[r²SCAN+rVV10] bulk polar orthorhombic (Pca21) Hf0.5Zr0.5O2 (remark: not checked against measurements): volume per cation = 33.46 Å³, energy relative to the bulk monoclinic (P21/c) phase = 38.7 meV per cation
[r²SCAN+rVV10] bulk antipolar orthorhombic (Pbca) ZrO2 (remark: not checked against measurements): volume per cation = 33.68 Å³, energy relative to the bulk monoclinic (P21/c) phase = 21.0 meV per cation